Computed values

- β′-AgZn (Pm-3m): DFT (r2SCAN) K0 109 GPa
- Sc3RhGa5 (Amm2, No. 38): DFT (r2SCAN) K0 102 GPa